First-principles data

crystal & space group & case & theory & calculated VBM–CBM gap [eV] & experiment \\
\hline
Cs2MnAuF8 & P-1 & - & r2SCAN+U+rVV10 & 1.9 & - \\
LaCoO3 (lanthanum cobalt oxide) & Pnma & no spin & r2SCAN+U & 1.4 & LaCoO3 (R-3c): band gap = 0.3 eV \\
MnCr5O16 & P21/c & - & r2SCAN+U & 0.7 & - \\
Rb4Cu5O10 & Fmmm & - & r2SCAN meta-GGA & 0.0 & - \\
CsInI4 & F222 & - & DFT (PBE) & 2.5 & - \\
Sr4As4O5Se5 & C2 & - & r2SCAN meta-GGA & 2.1 & - \\
FeAs4 & C2/m & - & r2SCAN meta-GGA & 0.2 & - \\
KFe2(PO4)2 & R-3 & - & r2SCAN meta-GGA & 1.1 & - \\